compound, system, method, remark, result
gas-phase reaction HCl + SiF(OSiH3)3 → HF + SiCl(OSiH3)3, second reactant: a molecular model of a fluoride; surface modeled: silica, transition-state theory with Eckart tunneling on CCSD(T)//ωB97X-D3(BJ), not checked against measurements, "log10 k at 100 °C (high-pressure limit, k in cm³ molecule⁻¹ s⁻¹) -38.7; log10 k at 200 °C (high-pressure limit, k in cm³ molecule⁻¹ s⁻¹) -33.4; log10 k at 300 °C (high-pressure limit, k in cm³ molecule⁻¹ s⁻¹) -29.9; log10 k at 400 °C (high-pressure limit, k in cm³ molecule⁻¹ s⁻¹) -27.4"
gas-phase oxidative addition of HCl to RhH(CO)3 to form RhH2Cl(CO)3, -, transition-state theory with Eckart tunneling on r²SCAN-D4//ωB97X-D3(BJ), the same calculation in ωB97M-V missed its lab check on rates; may be far slower at low pressure, "log10 k at 100 °C (high-pressure limit, k in cm³ molecule⁻¹ s⁻¹) -17.2; log10 k at 200 °C (high-pressure limit, k in cm³ molecule⁻¹ s⁻¹) -16.4; log10 k at 300 °C (high-pressure limit, k in cm³ molecule⁻¹ s⁻¹) -15.7; log10 k at 400 °C (high-pressure limit, k in cm³ molecule⁻¹ s⁻¹) -15.3"
gas-phase ligand exchange Pt(CH3)2(cod) + AlH3 → PtH(CH3)(cod) + AlH2(CH3), "cod: 1,5-cyclooctadiene", transition-state theory with Eckart tunneling on PW6B95-D3(BJ)//ωB97X-D3(BJ), "not checked against measurements; one step's saddle wasn't found in DFT; overstated, as the saddle lies below the reactants", "log10 k at 100 °C (high-pressure limit, k in cm³ molecule⁻¹ s⁻¹) -9.4; log10 k at 200 °C (high-pressure limit, k in cm³ molecule⁻¹ s⁻¹) -9.4; log10 k at 300 °C (high-pressure limit, k in cm³ molecule⁻¹ s⁻¹) -9.5; log10 k at 400 °C (high-pressure limit, k in cm³ molecule⁻¹ s⁻¹) -10.0"
gas-phase addition MoO2(acac)2 + HCl → MoO(acac)2(OH)Cl, acac: acetylacetonate, transition-state theory with Eckart tunneling on PBE0-D3(BJ)//ωB97X-D3(BJ), "not checked against measurements; part of the path wasn't followed, so the barrier may be higher; may be far slower at low pressure", "log10 k at 100 °C (high-pressure limit, k in cm³ molecule⁻¹ s⁻¹) -23.8; log10 k at 200 °C (high-pressure limit, k in cm³ molecule⁻¹ s⁻¹) -21.8; log10 k at 300 °C (high-pressure limit, k in cm³ molecule⁻¹ s⁻¹) -20.5; log10 k at 400 °C (high-pressure limit, k in cm³ molecule⁻¹ s⁻¹) -19.5"
gas-phase ligand exchange InCp + Al(CH3)3 → In(CH3) + Al(CH3)2Cp, -, transition-state theory with Eckart tunneling on ωB97M-V//ωB97X-D3(BJ), not checked against measurements; a lower saddle may exist, "log10 k at 100 °C (high-pressure limit, k in cm³ molecule⁻¹ s⁻¹) -27.0; log10 k at 200 °C (high-pressure limit, k in cm³ molecule⁻¹ s⁻¹) -24.3; log10 k at 300 °C (high-pressure limit, k in cm³ molecule⁻¹ s⁻¹) -22.5; log10 k at 400 °C (high-pressure limit, k in cm³ molecule⁻¹ s⁻¹) -21.2"
gas-phase oxidative addition Rh(MeCp) + H2O → RhH(MeCp)(OH), -, transition-state theory with Eckart tunneling on ωB97M-V//ωB97X-D3(BJ), "this method missed its lab check on rates; needs a change of spin, so may be far slower; may be far slower at low pressure", "log₁₀ k∞ at 100 °C (singlet PES, k∞ in cm³ molec⁻¹ s⁻¹) -18.5; log₁₀ k∞ at 200 °C (singlet PES, k∞ in cm³ molec⁻¹ s⁻¹) -17.6; log₁₀ k∞ at 300 °C (singlet PES, k∞ in cm³ molec⁻¹ s⁻¹) -16.9; log₁₀ k∞ at 400 °C (singlet PES, k∞ in cm³ molec⁻¹ s⁻¹) -16.4"
gas-phase reaction MoO2Br2 + Si(NH2)4 → MoO2(NHSi(NH2)3)Br + HBr, second reactant: a molecular model of an amino group; surface modeled: silicon nitride, transition-state theory with Eckart tunneling on ωB97M-V//ωB97X-D3(BJ), "not checked against measurements; the pair has a much lower bound form, so the molecule may stay on the site instead; another of the model's groups binds in the highest saddle, which may lie too low", "log10 k at 100 °C (high-pressure limit, k in cm³ molecule⁻¹ s⁻¹) -15.1; log10 k at 200 °C (high-pressure limit, k in cm³ molecule⁻¹ s⁻¹) -15.3; log10 k at 300 °C (high-pressure limit, k in cm³ molecule⁻¹ s⁻¹) -15.4; log10 k at 400 °C (high-pressure limit, k in cm³ molecule⁻¹ s⁻¹) -15.4"
gas-phase reaction Ru(cyclo[CHCHCHCHN])(EtCp) + Si(OH)4 → Ru(OSi(OH)3)(EtCp) + cyclo[CHCHCHCHNH], "second reactant: a molecular model of a silanol, in a model with no Si-H; surface modeled: silica", transition-state theory with Eckart tunneling on ωB97M-V//ωB97X-D3(BJ), not checked against measurements, "log10 k at 100 °C (high-pressure limit, k in cm³ molecule⁻¹ s⁻¹) -28.3; log10 k at 200 °C (high-pressure limit, k in cm³ molecule⁻¹ s⁻¹) -25.6; log10 k at 300 °C (high-pressure limit, k in cm³ molecule⁻¹ s⁻¹) -23.9; log10 k at 400 °C (high-pressure limit, k in cm³ molecule⁻¹ s⁻¹) -22.7"
gas-phase reaction MoOF4 + HOSiH2OSiH2OH → MoO(OSiH2OSiH2OH)F3 + HF, second reactant: a molecular model of a pair of neighbouring silanols; surface modeled: silica, transition-state theory with Eckart tunneling on r²SCAN-D4//ωB97X-D3(BJ), "not checked against measurements; a proton relay through the neighboring OH wasn't searched, and can be far lower", "log10 k at 100 °C (high-pressure limit, k in cm³ molecule⁻¹ s⁻¹) -15.5; log10 k at 200 °C (high-pressure limit, k in cm³ molecule⁻¹ s⁻¹) -15.6; log10 k at 300 °C (high-pressure limit, k in cm³ molecule⁻¹ s⁻¹) -15.6; log10 k at 400 °C (high-pressure limit, k in cm³ molecule⁻¹ s⁻¹) -15.6"
vapor-phase ligand metathesis of WF6 with SiH2Cl2 giving WHF5 and SiHCl2F, -, transition-state theory with Eckart tunneling on PW6B95-D3(BJ)//ωB97X-D3(BJ), not checked against measurements, "log10 k at 100 °C (high-pressure limit, k in cm³ molecule⁻¹ s⁻¹) -28.1; log10 k at 200 °C (high-pressure limit, k in cm³ molecule⁻¹ s⁻¹) -25.3; log10 k at 300 °C (high-pressure limit, k in cm³ molecule⁻¹ s⁻¹) -23.4; log10 k at 400 °C (high-pressure limit, k in cm³ molecule⁻¹ s⁻¹) -22.1"
gas-phase protolysis Ir(EtCp)(chd) + HCOOH → Ir(HCOO)(chd) + EtCpH, "EtCpH: 1-ethylcyclopentadiene, chd: 1,3-cyclohexadiene", transition-state theory with Eckart tunneling on PW6B95-D3(BJ)//ωB97X-D3(BJ), the same calculation in ωB97M-V missed its lab check on rates, "log10 k at 100 °C (high-pressure limit, k in cm³ molecule⁻¹ s⁻¹) -35.2; log10 k at 200 °C (high-pressure limit, k in cm³ molecule⁻¹ s⁻¹) -31.0; log10 k at 300 °C (high-pressure limit, k in cm³ molecule⁻¹ s⁻¹) -28.2; log10 k at 400 °C (high-pressure limit, k in cm³ molecule⁻¹ s⁻¹) -26.2"
gas-phase protolysis RuCp2 + HCl → RuCpCl + CpH, -, transition-state theory with Eckart tunneling on ωB97M-V//ωB97X-D3(BJ), this method missed its lab check on rates, "log10 k at 100 °C (high-pressure limit, k in cm³ molecule⁻¹ s⁻¹) -34.8; log10 k at 200 °C (high-pressure limit, k in cm³ molecule⁻¹ s⁻¹) -30.0; log10 k at 300 °C (high-pressure limit, k in cm³ molecule⁻¹ s⁻¹) -26.9; log10 k at 400 °C (high-pressure limit, k in cm³ molecule⁻¹ s⁻¹) -24.7"
reaction of MoF5 with SiH4 to form Mo(SiH3)F4 and HF in the gas phase, -, transition-state theory with Eckart tunneling on ωB97M-V//ωB97X-D3(BJ), not checked against measurements, "log10 k at 100 °C (high-pressure limit, k in cm³ molecule⁻¹ s⁻¹) -33.3; log10 k at 200 °C (high-pressure limit, k in cm³ molecule⁻¹ s⁻¹) -29.1; log10 k at 300 °C (high-pressure limit, k in cm³ molecule⁻¹ s⁻¹) -26.3; log10 k at 400 °C (high-pressure limit, k in cm³ molecule⁻¹ s⁻¹) -24.2"
gas-phase ligand-exchange reaction Al(CH3)2Cl + SiH3N(CH3)2 → Al(N(CH3)2)(CH3)Cl + SiH3CH3, -, transition-state theory with Eckart tunneling on r²SCAN-D4//ωB97X-D3(BJ), "not checked against measurements; overstated, as the saddle lies below the reactants", "log10 k at 100 °C (high-pressure limit, k in cm³ molecule⁻¹ s⁻¹) -17.3; log10 k at 200 °C (high-pressure limit, k in cm³ molecule⁻¹ s⁻¹) -17.2; log10 k at 300 °C (high-pressure limit, k in cm³ molecule⁻¹ s⁻¹) -17.0; log10 k at 400 °C (high-pressure limit, k in cm³ molecule⁻¹ s⁻¹) -16.9"
vapor-phase ligand metathesis of Ni(CH2CHCH2)2 with AlH3 giving NiH(CH2CHCH2) and AlH2(CH2CHCH2), -, transition-state theory with Eckart tunneling on PW6B95-D3(BJ)//ωB97X-D3(BJ), "not checked against measurements; in ωB97M-V at 300 °C it's limited by the products' separation, so only an upper bound; overstated, as the saddle lies below the reactants; the pair may be trapped as a complex", "log10 k at 100 °C (high-pressure limit, k in cm³ molecule⁻¹ s⁻¹) -22.4; log10 k at 200 °C (high-pressure limit, k in cm³ molecule⁻¹ s⁻¹) -19.1; log10 k at 300 °C (high-pressure limit, k in cm³ molecule⁻¹ s⁻¹) -16.9; log10 k at 400 °C (high-pressure limit, k in cm³ molecule⁻¹ s⁻¹) -15.3"
the gas-phase ligand exchange NbBr5 + SiH3N(CH3)2 → Nb(N(CH3)2)Br4 + SiH3Br, -, transition-state theory with Eckart tunneling on r²SCAN-D4//ωB97X-D3(BJ), not checked against measurements, "log10 k at 100 °C (high-pressure limit, k in cm³ molecule⁻¹ s⁻¹) -22.2; log10 k at 200 °C (high-pressure limit, k in cm³ molecule⁻¹ s⁻¹) -21.0; log10 k at 300 °C (high-pressure limit, k in cm³ molecule⁻¹ s⁻¹) -20.1; log10 k at 400 °C (high-pressure limit, k in cm³ molecule⁻¹ s⁻¹) -19.5"
gas-phase reaction SiCl3(CH2CH2CH3) + HOSiH2OSiH2OH → SiCl2(CH2CH2CH3)(OSiH2OSiH2OH) + HCl, path: proton relay through the neighboring OH; second reactant: a molecular model of a pair of neighbouring silanols; surface modeled: silica, transition-state theory with Eckart tunneling on ωB97M-V//ωB97X-D3(BJ), "not checked against measurements; the direct proton transfer may be lower; part of the path wasn't followed, so the barrier may be higher", "log10 k at 100 °C (high-pressure limit, k in cm³ molecule⁻¹ s⁻¹) -26.2; log10 k at 200 °C (high-pressure limit, k in cm³ molecule⁻¹ s⁻¹) -24.4; log10 k at 300 °C (high-pressure limit, k in cm³ molecule⁻¹ s⁻¹) -23.1; log10 k at 400 °C (high-pressure limit, k in cm³ molecule⁻¹ s⁻¹) -22.3"
vapor-phase ligand metathesis of PtCl2(CO)2 with SiH2I2 giving PtClI(CO)2 and SiH2ClI, -, transition-state theory with Eckart tunneling on r²SCAN-D4//ωB97X-D3(BJ), not checked against measurements, "log10 k at 100 °C (high-pressure limit, k in cm³ molecule⁻¹ s⁻¹) -25.7; log10 k at 200 °C (high-pressure limit, k in cm³ molecule⁻¹ s⁻¹) -23.6; log10 k at 300 °C (high-pressure limit, k in cm³ molecule⁻¹ s⁻¹) -22.1; log10 k at 400 °C (high-pressure limit, k in cm³ molecule⁻¹ s⁻¹) -21.1"
gas-phase reaction MoCl5 + cyclo[OSiH2OSiH2OSiH2OSiH2] → Mo(OSiH2OSiH2OSiH2OSiH2Cl)Cl4, second reactant: a molecular model of a siloxane ring of four Si; surface modeled: silica, transition-state theory with Eckart tunneling on ωB97M-V//ωB97X-D3(BJ), not checked against measurements, "log10 k at 100 °C (high-pressure limit, k in cm³ molecule⁻¹ s⁻¹) -23.0; log10 k at 200 °C (high-pressure limit, k in cm³ molecule⁻¹ s⁻¹) -21.6; log10 k at 300 °C (high-pressure limit, k in cm³ molecule⁻¹ s⁻¹) -20.7; log10 k at 400 °C (high-pressure limit, k in cm³ molecule⁻¹ s⁻¹) -20.0"
the gas-phase abstraction RhCl3 + SiH3 → RhCl2 + SiH3Cl, -, transition-state theory with Eckart tunneling on PBE0-D3(BJ)//ωB97X-D3(BJ), "not checked against measurements; in ωB97M-V at 300 °C it's limited by collisions, so only an upper bound; a ground state's spin is unsure; needs a change of spin, so may be far slower; overstated, as the saddle lies below the reactants", log10 of the doublet-path HPL rate coefficient (cm³/molecule/s) at 100 °C -9.4; log10 of the doublet-path HPL rate coefficient (cm³/molecule/s) at 200 °C -9.3; log10 of the doublet-path HPL rate coefficient (cm³/molecule/s) at 300 °C -9.3; log10 of the doublet-path HPL rate coefficient (cm³/molecule/s) at 400 °C -9.2
gas-phase reaction CH3C(O)OH + Si(OH)3(Si(OH)3) → SiH(OH)3 + Si(OH)3(OC(O)(CH3)), "second reactant: a molecular model of an oxygen vacancy, which is an Si-Si bond; surface modeled: silica", transition-state theory with Eckart tunneling on ωB97M-V//ωB97X-D3(BJ), not checked against measurements, "log10 k at 100 °C (high-pressure limit, k in cm³ molecule⁻¹ s⁻¹) -31.8; log10 k at 200 °C (high-pressure limit, k in cm³ molecule⁻¹ s⁻¹) -28.5; log10 k at 300 °C (high-pressure limit, k in cm³ molecule⁻¹ s⁻¹) -26.4; log10 k at 400 °C (high-pressure limit, k in cm³ molecule⁻¹ s⁻¹) -24.9"
the gas-phase protolysis TaF5 + CH3OH → Ta(CH3O)F4 + HF, -, transition-state theory with Eckart tunneling on CCSD(T)//ωB97X-D3(BJ), "the same calculation in ωB97M-V missed its lab check on rates; overstated, as the saddle lies below the reactants; its basis overbinds saddles with such heavy atoms, so the barrier is probably too low", "log10 k at 100 °C (high-pressure limit, k in cm³ molecule⁻¹ s⁻¹) -12.3; log10 k at 200 °C (high-pressure limit, k in cm³ molecule⁻¹ s⁻¹) -12.6; log10 k at 300 °C (high-pressure limit, k in cm³ molecule⁻¹ s⁻¹) -12.8; log10 k at 400 °C (high-pressure limit, k in cm³ molecule⁻¹ s⁻¹) -12.9"
the gas-phase reaction Si(CH3)3(OCH3) + Si(NH2)(OSiH3)3 → Si(CH3)3(NH2) + Si(OCH3)(OSiH3)3, second reactant: a molecular model of an amino group on oxide; surface modeled: silicon oxynitride, transition-state theory with Eckart tunneling on ωB97M-V//ωB97X-D3(BJ), not checked against measurements, "log10 k at 100 °C (high-pressure limit, k in cm³ molecule⁻¹ s⁻¹) -30.5; log10 k at 200 °C (high-pressure limit, k in cm³ molecule⁻¹ s⁻¹) -28.0; log10 k at 300 °C (high-pressure limit, k in cm³ molecule⁻¹ s⁻¹) -26.4; log10 k at 400 °C (high-pressure limit, k in cm³ molecule⁻¹ s⁻¹) -25.2"
gas-phase silylation Cu(iPr-amd) + SiH4 → Cu(SiH3) + HiPr-amd, "HiPr-amd: N,N'-diisopropylacetamidine, iPr-amd: N,N'-diisopropylacetamidinate", transition-state theory with Eckart tunneling on r²SCAN-D4//ωB97X-D3(BJ), not checked against measurements; the pair may be trapped as a complex, "log10 k at 100 °C (high-pressure limit, k in cm³ molecule⁻¹ s⁻¹) -9.4; log10 k at 200 °C (high-pressure limit, k in cm³ molecule⁻¹ s⁻¹) -9.5; log10 k at 300 °C (high-pressure limit, k in cm³ molecule⁻¹ s⁻¹) -9.9; log10 k at 400 °C (high-pressure limit, k in cm³ molecule⁻¹ s⁻¹) -10.4"